Simulation summary

1. Ba4Mg3 (I4/mmm): PBEsol unit cell dimension a 4.210 Å, c-axis length 33.63 Å, density 3.467 g/cm3, mean NN distance 3.541 Å, shortest interatomic distance d_min 3.295 Å
2. BaBF5 (Amm2, no. 38): HSE06 unit cell dimension a 5.312 Å, b-axis lattice constant 4.839 Å, c-axis length 7.678 Å, density 4.091 g/cm3, mean NN distance 1.744 Å, Ba–neighbour distance averaged over the 13 closest atoms 2.939 Å
3. La2IrAu3Ga4 (C222), Cu substituting for Au (5-fold site), 1 in 9: PBEsol unit cell dimension a 6.128 Å, b-axis lattice constant 6.098 Å, c-axis length 10.46 Å, ⟨d⟩ from the doped site to its 5 NNs 2.438 Å, relative change in mean atomic volume -1.280 %
4. In8N3As5 (I-4m2, no. 119), Si_{As} center (site 1 of 2), 1 in 10: r2SCAN unit cell dimension a 8.017 Å, c-axis length 11.45 Å, ⟨d⟩ from the doped site to its 4 NNs 2.579 Å, relative change in mean atomic volume -0.200 %